{"compound": "intermetallic IrRh", "space_group": "Pmmn, orthorhombic", "system": "neutral iridium-on-rhodium antisite, 32-atom cell, Ir-rich growth conditions", "method": "HSE", "remark": "doubtful: it includes the strain energy of another functional's geometry", "energy of formation [eV]": -0.04}
{"compound": "intermetallic Zr4PtGa", "space_group": "P4/mcc, tetragonal", "method": "DFT-LDA", "DOS within ~0.4 eV of EF [states/eV per atom]": 1.260}
{"compound": "BiSb3Te6", "space_group": "C2, monoclinic", "system": "bromine atom occupying a tellurium lattice site (site 3 of 6), 1 in every 18 substituted", "method": "DFT-LDA", "remark": "doubtful: the cells may differ in a second way, such as a distortion that only some of them made, so their differences needn't come from the stated change", "DOS within ~0.4 eV of EF [states/eV per atom]": 0.540}
{"compound": "Sr4N2HBr", "space_group": "R-3m", "system": "neutral H vacancy, 32-atom cell, from the pure elements", "method": "HSE", "remark": "doubtful: it includes the strain energy of another functional's geometry", "energy of formation [eV]": 1.11}
{"compound": "ScAgSe2", "space_group": "R3m", "system": "neutral Se interstitial, 28-atom cell", "method": "r²SCAN", "maximum host-atom displacement [Å]": 2.193}
{"compound": "strontium iridium gold carbide Sr2IrAuC", "space_group": "P4/mmm, tetragonal", "system": "phosphorus atom occupying a carbon lattice site, 1 in every 6 substituted", "method": "r²SCAN", "a-axis lattice constant [Å]": 5.545, "c [Å]": 3.914, "doped-site bond distance d_avg, averaged over the 2 nearest neighbours [Å]": 2.226, "lattice volume change on a per-atom basis [%]": 4.160}
{"compound": "intermetallic NbPtPd4", "space_group": "Cmmm, orthorhombic", "system": "neutral vacancy on the platinum sublattice, 36-atom host supercell", "method": "GGA-PBEsol", "DOS within ~0.4 eV of EF [states/eV per atom]": 0.679}
{"compound": "CdO", "space_group": "I4/m", "system": "neutral O vacancy, 24-atom cell", "method": "DD-PBE0", "calculated widest DOS gap near the Fermi level EF [eV]": 2.299, "calculated HOMO-LUMO gap [eV]": 2.299, "observed": "undoped CdO (Fm-3m): optical gap 2.3 eV (direct)"}
{"compound": "tungsten ruthenium selenide W2RuSe4", "space_group": "P-1, triclinic", "system": "(100) face, slab thickness = 13.1 Å", "method": "vdW-DF2", "ionisation energy [eV]": 5.19}
{"compound": "ordered Cd0.5Hg0.125Zn0.375Se", "space_group": "P3m1, trigonal", "system": "antimony atom occupying a selenium lattice site (site 4 of 8), 1 in every 24 substituted", "method": "r²SCAN", "a-axis lattice constant [Å]": 4.202, "c [Å]": 28.05, "doped-site bond distance d_avg, averaged over the 4 nearest neighbours [Å]": 2.697, "lattice volume change on a per-atom basis [%]": 0.803}
{"compound": "indium telluride In3Te4", "space_group": "R-3m, rhombohedral", "system": "hafnium atom occupying an indium lattice site (site 2 of 2), 1 in every 12 substituted", "method": "r²SCAN+rVV10", "DOS within ~0.4 eV of EF [states/eV per atom]": 0.254}
{"compound": "La3CSb", "space_group": "P6_3/mmc, hexagonal", "method": "GGA-PBEsol", "second-order elastic constant C33 [GPa]": 105.2, "second-order elastic constant C44 [GPa]": 22.41, "Hill-averaged Poisson ratio": 0.293, "polycrystalline longitudinal sound velocity [km s⁻¹]": 3.492, "aggregate shear-wave velocity VS [km s⁻¹]": 1.891, "Debye temperature ΘD from the average sound velocity [K]": 212.4}